anatase TiO2 with 2 B for Ti and 1 O vacancy in 16 formula units, lowest arrangement found, stress-free, space group P-1, the ideal anatase cell's axes a ≤ b / PBEsol on r2SCAN+rVV10 geometries (remark: not checked against measurements) / mean Born effective charge of Ti along a 6.18 e / mean Born effective charge of Ti along b 5.78 e / mean Born effective charge of Ti along c 5.43 e / mean Born effective charge of B along a 2.78 e / mean Born effective charge of B along b 3.07 e / mean Born effective charge of B along c 2.23 e
TiO2 in the anatase structure with Ti-site substitution of 2 Zr per 8 f.u., one special quasirandom structure, stress-free, space group P-1, axes of the ideal anatase cell ordered a ≤ b / PBEsol on r2SCAN+rVV10 geometries (remark: not checked against measurements) / mean Born effective charge of Ti along a 6.37 e / mean Born effective charge of Ti along b 6.26 e / mean Born effective charge of Ti along c 5.39 e / mean Born effective charge of Zr along a 5.89 e / mean Born effective charge of Zr along b 6.09 e / mean Born effective charge of Zr along c 5.68 e